Computed values

crystal  space group  functional  formation enthalpy [eV/atom]
Co<sub>8</sub>MoV  P4/m, tetragonal  PBEsol  -0.02